DFT results

cubic PdAs2(110)/tetragonal Ta5Si3(110) junction / r²SCAN+rVV10 / work of separation 3.18 J/m2 / minimum atom–atom distance between film and substrate 2.41 Å / contact potential difference Φ(PdAs2) − Φ(Ta5Si3) 0.73 eV
interface between Na(110) and LaAlO3(10−10) / r²SCAN+rVV10 (remark: this method failed a lab check: a work of adhesion's change between two substrates) / work of separation 0.58 J/m2 / adhesion work (no more than twice the surface energy of the metal) 0.53 J/m2 / angle of contact 0 degrees
P4/mmm NbRu(101) on Fd-3m Si(110) / r²SCAN+rVV10 (remark: this method failed a lab check: work of separation) / work of separation 3.76 J/m2
cubic Pt(110)/orthorhombic TiP2S6(100) junction / r²SCAN+rVV10 (remark: this method failed a lab check: work of separation) / work of separation 1.80 J/m2